DFT results

At the DFT-r2SCAN level, neutral antisite Si on the Al sublattice in LaAlSi (I4₁md) (30-atom supercell) shows a calculated E_LUMO − E_HOMO of 0.000 eV.
According to optB88-vdW, Ge substituting for P (next to 2 Cd and 2 Ta) in Cd2GaTaP4 (Pmm2) (1 in 16) (remark: doubtful: the moment doesn't fit the electron count, so bands are partly filled on this k-mesh) has a calculated E_LUMO − E_HOMO of 0.000 eV.
According to DFT-PBEsol, a neutral In vacancy in ordered Al₀.₂₅In₀.₅Ga₀.₂₅As₀.₅Sb₀.₅ (Pmm2) (32-atom supercell) has a calculated E_LUMO − E_HOMO of 0.000 eV.
At the DFT-PBEsol level, a neutral Se vacancy (site 2 of 2) in ordered PbS₀.₄Se₀.₆ (C2/m) (30-atom supercell) shows a calculated E_LUMO − E_HOMO of 0.116 eV.
At the DFT (LDA) level, neutral antisite Sb on the As sublattice (site 2 of 4) in Ga₃As₂Sb (P3m1) (36-atom supercell) shows a calculated E_LUMO − E_HOMO of 0.000 eV.
At the HSEsol level, a neutral S vacancy (site 2 of 2) in NiPS₃ (nickel hexathiohypodiphosphate) (C2/m) (30-atom supercell) shows a calculated E_LUMO − E_HOMO of 1.932 eV, a net spin magnetic moment per cell of 0.000 μB and a maximum site-projected spin moment of 1.531 μB.
At the DFT-PBEsol level, Bi on the Te site (next to 1 Mo and 2 W) in ordered W₀.₇₅Mo₀.₂₅SeTe (Pmm2) (dopant: Bi, 25%) shows a calculated E_LUMO − E_HOMO of 0.000 eV.
At the PBE+D3(BJ) level, Cl substituting for Se (6-fold site) in rhombohedral Bi2Se3 (R-3m) (8.33% Cl) shows a calculated E_LUMO − E_HOMO of 0.000 eV.
At the DFT-PBEsol level, ordered Ta₀.₅Nb₀.₅Sb (Imm2) shows a calculated E_LUMO − E_HOMO of 0.000 eV.
At the DFT-HSE06 level, Ti on the Zr site in ordered Hf₀.₅Zr₀.₅SiS (P4mm) (on 1 of 4 sublattice sites) shows a calculated E_LUMO − E_HOMO of 0.000 eV.
At the PBE+D3(BJ) level, Si substituting for Bi in a sheet of BiTeI (under +0.75% of biaxial strain in its plane, 8.33% Si) shows a calculated E_LUMO − E_HOMO of 0.382 eV.
At the DFT (LDA) level, Al on the Si site (next to 4 Ge) in ordered Si₀.₅Ge₀.₅ (Amm2) (-1.2% biaxial strain in the (100) plane (cubic {110}), 6.25% Al substitution) shows a calculated E_LUMO − E_HOMO of 0.000 eV.
According to DFT-r2SCAN, P on the S site (site 1 of 5) in ordered MoS₁.₂₅Te₀.₇₅ (P3m1) (on 1 of 20 sublattice sites) has a calculated E_LUMO − E_HOMO of 0.000 eV.
At the HSE06@PBE level, N on the O site in rutile germanium(IV) oxide (P4₂/mnm) (-2% (001) epitaxial strain, dopant fraction 1/16) shows a calculated E_LUMO − E_HOMO of 2.742 eV, a net spin magnetic moment per cell of 1 μB and a maximum site-projected spin moment of 0.299 μB.
At the DFT (LDA) level, C on the N site in AgSrN (P4₂/mmc) (on 1 of 8 sublattice sites) shows a calculated E_LUMO − E_HOMO of 0.000 eV.
At the DFT-PBEsol level, Hf₃Sn₃N₈ (R3̄m) shows a calculated E_LUMO − E_HOMO of 0.117 eV.
At the DFT (LDA) level, P on the Si site (site 3 of 3) in ordered Ge₀.₂₅Si₀.₇₅ (P6̄m2) (dopant: P, 16.7%) shows a calculated E_LUMO − E_HOMO of 0.000 eV.
According to WC, Al on the Mg site (site 2 of 3) in Mg₆ZnS₇ (R3̄m) (dopant: Al, 16.7%) has a calculated E_LUMO − E_HOMO of 0.000 eV.
According to DFT (LDA), Sb substituting for Sn (site 2 of 2) in TiSn2S3Se3 (P3m1) (1 in 8) (remark: doubtful: the moment doesn't fit the electron count, so bands are partly filled on this k-mesh) has a calculated E_LUMO − E_HOMO of 0.000 eV.
According to DFT-r2SCAN, Mn on the Ni site in NiCu₂ (Fm3̄m) (on 1 of 8 sublattice sites) (remark: doubtful: the moment doesn't fit the electron count, so bands are partly filled on this k-mesh) has a calculated E_LUMO − E_HOMO of 0.000 eV.
At the DFT-PBEsol level, HgCd2S2Se (P3m1) shows a calculated E_LUMO − E_HOMO of 0.000 eV.
According to DFT-PBE, Sb substituting for Ga in In3GaAlP5 (R3m) (1 in 4) has a calculated E_LUMO − E_HOMO of 0.000 eV.
At the DFT-PBEsol level, a neutral N vacancy (site 2 of 4) in Sc₆InN₇ (C2/m) (28-atom supercell) shows a calculated E_LUMO − E_HOMO of 0.000 eV.
At the SCAN level, PdSeS (P21/c) shows a calculated E_LUMO − E_HOMO of 0.000 eV.